First-principles data

Crystal	Space group	Method	Result	experiment
YMo$_2$SiC	No. 63	r²SCAN	bulk elastic modulus 176 GPa	-
Rb2HfI5Br	I4mm	r²SCAN+rVV10 shifted to the HSE06 gap	threshold energy for direct absorption of 1 per micrometer 3.07 eV; calculated onset–gap separation (E$_{onset}$ − E$_{gap}$) 0.15 eV; threshold energy for direct absorption of 10 per micrometer 3.42 eV; absorption coefficient at 589 nm from direct transitions 0.00 per μm; maximum theoretical PV efficiency for a 0.5-micrometer-thick absorber (direct absorption only) 3.8 %	-
Aurivillius-phase barium bismuth niobate	-	HSE	calculated energy band gap 2.84 eV	band gap = 3.3 eV (tetragonal)
NiRhPdPt	I-4m2	r²SCAN	DOS at the Fermi level (SOC included) 1.04 per eV per atom	-
CuIn$_4$SnS$_8$	No. 160	r²SCAN	bare Drude plasma energy 2.05 eV; lowest principal unscreened plasma frequency 1.80 eV; ħω of the lowest plasmon 16.71 eV; threshold photon energy ħω_ib for interband absorption 0.51 eV; solar absorptance of an opaque sample 77 %; T$_{lum}$ (film thickness 10 nm) 71 %	-
Ag$_2$EuSrS$_2$F$_2$	P4mm	r²SCAN	S 3p orbital occupancy per atom 5.0; barycentre of the filled part of the S 3p band referenced to the Fermi energy -4.22 eV; F 2p orbital occupancy per atom 5.6; barycentre of the filled part of the F 2p band referenced to the Fermi energy -7.08 eV	-
Ba$_2$SrO$_3$	No. 164	r²SCAN	effective mass of holes in the a–b plane 1.9 mₑ; m$_h$* along c 3.4 mₑ	-
Rb$_2$PbGeI$_6$	No. 225	r²SCAN+rVV10	barycentre of the filled part of the Ge 4s band referenced to the valence band edge E$_v$ -7.32 eV; Ge 4p orbital occupancy per atom 1.9; I 5p orbital occupancy per atom 5.4; barycentre of the filled part of the I 5p band referenced to the valence band edge E$_v$ -2.42 eV	-
CeNb$_6$Cl$_{18}$	No. 148	r²SCAN+U	cell volume per atom 27.1 Å³/atom	-
NiPdSn$_4$	No. 123	r²SCAN	Bader partial charge averaged over Ni sites -0.47 e; Bader partial charge averaged over Pd sites -0.82 e; Bader partial charge averaged over Sn sites 0.32 e	-
Y$_2$ScZr	No. 38	r²SCAN	Y 4d orbital occupancy per atom 2.1; barycentre of the filled part of the Y 4d band referenced to the Fermi energy -0.95 eV; Sc 3d orbital occupancy per atom 1.8; barycentre of the filled part of the Sc 3d band referenced to the Fermi energy -0.76 eV; Zr 4d orbital occupancy per atom 3.1; barycentre of the filled part of the Zr 4d band referenced to the Fermi energy -0.87 eV	-
SnGeSe$_3$	No. 162	r²SCAN+rVV10	asymmetry parameter of the electric field gradient at Se 0.62	-
Cu$_3$Cr$_4$Se$_8$	No. 44	r²SCAN	net magnetization 0.44 T; degree of spin polarisation at the Fermi energy 64 %	-
Ti$_4$Fe$_4$Si$_7$	No. 139	r²SCAN	cell volume per atom 12.9 Å³/atom	-
ordered TaW$_{0.5}$Mo$_{0.5}$	No. 123	r²SCAN	real part of the dielectric function at 633 nm -3.2; Im(ε) at 633 nm 15	-
SbTe2	Cmce	r²SCAN+rVV10	Bader partial charge averaged over Sb sites 0.54 e; Bader partial charge averaged over Te sites -0.27 e	-